First-principles data

An ordered monolayer of the thiol C8H18S (R-SH → RS* + ½ H2, R = octyl) on bare CoSi2(111), ending in a Si-Co-Si trilayer (4.1 molecules per nm², 2 per cell) was studied in rev-vdW-DF2 (remark: this kind of calculation missed its lab check; such changes were mostly too negative), where its work function shift ΔΦ on coating equals -1.78 eV.
An ordered monolayer of the thiol C4H10S (R-SH → RS* + ½ H2, R = butyl) on unmodified RuAl (110) surface (areal density 3.99 nm⁻², 1-molecule supercell) was studied in rev-vdW-DF2 (remark: this kind of calculation missed its lab check; r2SCAN+rVV10's magnetism here may be an artefact; such changes were mostly too negative), where its work function shift ΔΦ on coating equals -1.25 eV.
An ordered monolayer of the carboxylic acid C7H5F9O2 (R-COOH → RCOO* + ½ H2, R = 1H,1H,2H,2H-perfluorohexyl) on pristine (111) facet of Ni (areal density 2.4 nm⁻², 1-molecule supercell) was studied in BEEF-vdW on rev-vdW-DF2 geometries (remark: this kind of calculation missed its lab check; such changes were mostly too negative), where its work function shift ΔΦ on coating equals 0.43 eV.
An ordered monolayer of the thiol C2H6S (R-SH → RS* + ½ H2, R = ethyl) on pristine (111) facet of Ir (areal density 5.24 nm⁻², 1-molecule supercell) was studied in rev-vdW-DF2 (remark: this kind of calculation missed its lab check; such changes were mostly too negative), where its work function shift ΔΦ on coating equals -2.26 eV.
An ordered monolayer of the thiol C6HF5S (R-SH → RS* + H*, R = pentafluorophenyl, H* on a surface anion) on bare rutile SnO2(110) (1.86 molecules per nm², 2 per cell) was studied in BEEF-vdW on rev-vdW-DF2 geometries (remark: this kind of calculation missed its lab check; sensitive to the slab's thickness; such changes were mostly too negative), where its ΔWF upon coating (vacuum-level offset, band bending not included) equals -0.61 eV.
An ordered monolayer of the carboxylic acid C12H22O2 (R-COOH → RCOO* + ½ H2, R = undec-10-enyl) on pristine (110) facet of Ta (areal density 5.21 nm⁻², 2-molecule supercell) was studied in rev-vdW-DF2 (remark: this kind of calculation missed its lab check; such changes were mostly too negative; a carboxylate has bent over, and binds through its carbon too), where its work function shift ΔΦ on coating equals -0.99 eV.
An ordered monolayer of the amine C8H19N (R-NH2 → RNH2*, R = octyl) on bare m-ZrO₂(001) surface (areal density 3.73 nm⁻², 1-molecule supercell) was studied in optB88-vdW on rev-vdW-DF2 geometries (remark: this kind of calculation missed its lab check; such changes were mostly too negative; the surface may rebuild to a lower form), where its ΔWF upon coating (vacuum-level offset, band bending not included) equals -2.33 eV.
An ordered monolayer of the sulfonic acid C4H10O3S (R-SO3H → RSO3* + ½ H2, R = butyl) on pristine (111) facet of Pt (areal density 4.28 nm⁻², 2-molecule supercell) was studied in r2SCAN+rVV10 on rev-vdW-DF2 geometries (remark: this kind of calculation missed its lab check; such changes were mostly too negative; includes a rearrangement of the surface), where its work function shift ΔΦ on coating equals -1.31 eV.
An ordered monolayer of the phosphonic acid C7H9O3P (R-PO(OH)2 → RPO3H* + H*, R = benzyl, H* on a surface anion) on bare anatase TiO2(101) (2.58 molecules per nm², 1 per cell) was studied in optB88-vdW on rev-vdW-DF2 geometries (remark: this kind of calculation missed its lab check; such changes were mostly too negative; protons moved, so the layer isn't quite the equation's product), where its ΔWF upon coating (vacuum-level offset, band bending not included) equals -0.44 eV.
Within r2SCAN+rVV10 on rev-vdW-DF2 geometries, an ordered monolayer of the phosphonic acid C8H19O3P (R-PO(OH)2 → RPO3H* + ½ H2, R = octyl) on bare θ-TaN(0001), ending in Ta (3.36 molecules per nm², 1 per cell) (remark: this kind of calculation missed its lab check; such changes were mostly too negative; a packing that reacted further is lower, so the layer may not last) is found to have a work function shift ΔΦ on coating of -3.19 eV.
Within r2SCAN+rVV10 on rev-vdW-DF2 geometries, an ordered monolayer of the phosphonic acid C11H25O4P (R-PO(OH)2 → RPO3H* + H*, R = 11-hydroxyundecyl, H* on a surface anion) on unmodified AlN (101̄0) surface (areal density 4.32 nm⁻², 2-molecule supercell) (remark: this kind of calculation missed its lab check; such changes were mostly too negative; protons moved, so the layer isn't quite the equation's product; the molecules pull a cation off the surface, and may etch it) is found to have a ΔWF upon coating (vacuum-level offset, band bending not included) of 0.06 eV.
Within BEEF-vdW on rev-vdW-DF2 geometries, an ordered monolayer of the amine C4H11N (R-NH2 → RNH2*, R = butyl) on bare wurtzite ZnO(10-10) (2.98 molecules per nm², 1 per cell) (remark: this kind of calculation missed its lab check; such changes were mostly too negative) is found to have a ΔWF upon coating (vacuum-level offset, band bending not included) of -2.03 eV.
An ordered monolayer of the thiol C11H22S (R-SH → RS* + ½ H2, R = undec-10-enyl) on pristine (0001) facet of Co (areal density 3.81 nm⁻², 1-molecule supercell) was studied in optB88-vdW on rev-vdW-DF2 geometries (remark: this kind of calculation missed its lab check; such changes were mostly too negative; noisy by about 0.05 eV), where its work function shift ΔΦ on coating equals -1.60 eV.
An ordered monolayer of the aminosilane C10H12F5NSi (O-H* + R-SiMe2(NMe2) → O-SiMe2R* + HNMe2, R = pentafluorophenyl) on hydroxylated α-Al₂O₃(0001) slab with 15.3 bridging OH per nm² of surface (areal density 3.41 nm⁻², 2-molecule supercell) was studied in rev-vdW-DF2 (remark: this kind of calculation missed its lab check; such changes were mostly too negative; includes a rearrangement of the surface), where its ΔWF upon coating (vacuum-level offset, band bending not included) equals 2.80 eV.
Within rev-vdW-DF2, an ordered monolayer of C6H6O (R-OH → RO* + H*, R = phenyl, H* on a surface anion) on adsorbate-free rutile-type GeO₂(110) (areal density 4.2 nm⁻², 3-molecule supercell) (remark: this kind of calculation missed its lab check; sensitive to the slab's thickness; such changes were mostly too negative; protons moved, so the layer isn't quite the equation's product) is found to have a ΔWF upon coating (vacuum-level offset, band bending not included) of -1.60 eV.
Within optB88-vdW on rev-vdW-DF2 geometries, an ordered monolayer of the aminosilane C22H49NSi (O-H* + R-SiMe2(NMe2) → O-SiMe2R* + HNMe2, R = octadecyl) on HfO₂(001) (monoclinic), hydroxylated, 7.6 bridging OH·nm⁻² (areal density 2.53 nm⁻², 2-molecule supercell) (remark: this kind of calculation missed its lab check; such changes were mostly too negative) is found to have a ΔWF upon coating (vacuum-level offset, band bending not included) of -0.33 eV.
An ordered monolayer of the phosphonic acid C8H19O3P (R-PO(OH)2 → RPO3* + H2, R = octyl) on bare Ag(111) (3.97 molecules per nm², 2 per cell) was studied in BEEF-vdW on rev-vdW-DF2 geometries (remark: this kind of calculation missed its lab check; such changes were mostly too negative), where its work function shift ΔΦ on coating equals 0.79 eV.
Within optB88-vdW on rev-vdW-DF2 geometries, an ordered monolayer of the sulfonic acid C12H26O3S (R-SO3H → RSO3* + ½ H2, R = dodecyl) on pristine (111) facet of Al (areal density 4.15 nm⁻², 2-molecule supercell) (remark: this kind of calculation missed its lab check; such changes were mostly too negative; noisy by about 0.05 eV; a thicker slab binds a little more weakly) is found to have a work function shift ΔΦ on coating of -1.04 eV.
An ordered monolayer of the aminosilane C15H33NSi (O-H* + R-SiMe2(NMe2) → O-SiMe2R* + HNMe2, R = undec-10-enyl) on 4H-SiC (0001) bearing a single OH on each uppermost Si atom (areal density 3.05 nm⁻², 1-molecule supercell) was studied in BEEF-vdW on rev-vdW-DF2 geometries (remark: this kind of calculation missed its lab check; on the hexagonally stacked one of this polytype's two terraces; such changes were mostly too negative; the uncoated slab has two close forms, which differ in work function; the reference surface relaxed to a lower form), where its ΔWF upon coating (vacuum-level offset, band bending not included) equals 0.02 eV.
An ordered monolayer of the carboxylic acid C13H23F3O2 (R-COOH → RCOO* + ½ H2, R = 12,12,12-trifluorododecyl) on unmodified TiN (100) surface (areal density 3.74 nm⁻², 1-molecule supercell) was studied in optB88-vdW on rev-vdW-DF2 geometries (remark: this kind of calculation missed its lab check; such changes were mostly too negative; noisy by about 0.05 eV), where its work function shift ΔΦ on coating equals 1.02 eV.
Within r2SCAN+rVV10 on rev-vdW-DF2 geometries, an ordered monolayer of the carboxylic acid C5H10O2 (R-COOH → RCOO* + H*, R = butyl, H* on a surface anion) on unmodified RuO₂ (110) surface (areal density 2.55 nm⁻², 1-molecule supercell) (remark: this kind of calculation missed its lab check; r2SCAN+rVV10's magnetism here may be an artefact; such changes were mostly too negative; without spin, though the layer may be magnetic) is found to have a work function shift ΔΦ on coating of -0.90 eV.
Within r2SCAN+rVV10 on rev-vdW-DF2 geometries, an ordered monolayer of the phosphonic acid C11H26NO3P (R-PO(OH)2 → RPO3H* + ½ H2, R = 11-aminoundecyl) on pristine (110) facet of W (areal density 4.04 nm⁻², 2-molecule supercell) (remark: this kind of calculation missed its lab check; such changes were mostly too negative) is found to have a work function shift ΔΦ on coating of -3.92 eV.
Within BEEF-vdW on rev-vdW-DF2 geometries, an ordered monolayer of the carboxylic acid C12H25NO2 (R-COOH → RCOO* + H*, R = 11-aminoundecyl, H* on a surface anion) on unmodified GaN (101̄0) surface (areal density 4.06 nm⁻², 2-molecule supercell) (remark: this kind of calculation missed its lab check; such changes were mostly too negative) is found to have a ΔWF upon coating (vacuum-level offset, band bending not included) of -0.71 eV.
An ordered monolayer of the amine C12H27N (R-NH2 → RNH2*, R = dodecyl) on bare Rh(111) (4.02 molecules per nm², 1 per cell) was studied in BEEF-vdW on rev-vdW-DF2 geometries (remark: this kind of calculation missed its lab check; such changes were mostly too negative), where its work function shift ΔΦ on coating equals -2.79 eV.
An ordered monolayer of the phosphonic acid C12H27O3P (R-PO(OH)2 → RPO3H* + ½ H2, R = dodecyl) on unmodified TiC (100) surface (areal density 4.29 nm⁻², 2-molecule supercell) was studied in r2SCAN+rVV10 on rev-vdW-DF2 geometries (remark: this kind of calculation missed its lab check; such changes were mostly too negative), where its work function shift ΔΦ on coating equals -0.22 eV.
Within rev-vdW-DF2, an ordered monolayer of the carboxylic acid C12H25NO2 (R-COOH → RCOO* + ½ H2, R = 11-aminoundecyl) on pristine (110) facet of Mo (areal density 3.58 nm⁻², 1-molecule supercell) (remark: this kind of calculation missed its lab check; such changes were mostly too negative; a carboxylate has bent over, and binds through its carbon too) is found to have a work function shift ΔΦ on coating of -1.76 eV.
An ordered monolayer of the phosphonic acid C8H19O3P (R-PO(OH)2 → RPO3H* + H*, R = octyl, H* on a surface anion) on bare La₂O₃(0001) in its hexagonal polymorph (areal density 3.74 nm⁻², 2-molecule supercell) was studied in rev-vdW-DF2 (remark: this kind of calculation missed its lab check; such changes were mostly too negative; protons moved, so the layer isn't quite the equation's product; includes a rearrangement of the surface), where its ΔWF upon coating (vacuum-level offset, band bending not included) equals -0.81 eV.
Within rev-vdW-DF2, an ordered monolayer of the silanetriol C12H28O3Si (O-H* + R-Si(OH)3 → O-Si(OH)2R* + H2O, R = dodecyl) on Si(111), with one OH on each top Si atom (areal density 3.13 nm⁻², 2-molecule supercell) (remark: this kind of calculation missed its lab check; such changes were mostly too negative; the silanes aren't cross-linked) is found to have a ΔWF upon coating (vacuum-level offset, band bending not included) of 0.41 eV.
Within optB88-vdW on rev-vdW-DF2 geometries, an ordered monolayer of the thiol C10H5F17S (R-SH → RS* + ½ H2, R = 1H,1H,2H,2H-perfluorodecyl) on pristine (0001) facet of Ti (areal density 3.37 nm⁻², 1-molecule supercell) (remark: this kind of calculation missed its lab check; r2SCAN+rVV10's magnetism here may be an artefact; such changes were mostly too negative; noisy by about 0.05 eV; without spin, though the layer may be magnetic) is found to have a work function shift ΔΦ on coating of -1.44 eV.
An ordered monolayer of the carboxylic acid C9H18O2 (R-COOH → RCOO* + ½ H2, R = octyl) on bare WC(0001), ending in W (areal density 4.55 nm⁻², 1-molecule supercell) was studied in optB88-vdW on rev-vdW-DF2 geometries (remark: this kind of calculation missed its lab check; such changes were mostly too negative; noisy by about 0.05 eV; a carboxylate has bent over, and binds through its carbon too), where its work function shift ΔΦ on coating equals -0.53 eV.